We ran HSE06 on r2SCAN geometries on a Zn atom (bonded to 5 O; 3.76 Å from the defect) at an O vacancy (charge 0; the missing O was bonded to 2 In and 1 Zn; nearest metals In at 1.6 Å, In at 1.7 Å, Zn at 2.2 Å, Ga at 3.2 Å and Zn at 3.3 Å) in a-InGaZnO₄ (low density, 5.24 g/cc) (remark: such values missed their lab check; a learned potential made the glass) and found that its ⁶⁷Zn NMR quadrupolar coupling parameter C_Q is -31.0 MHz.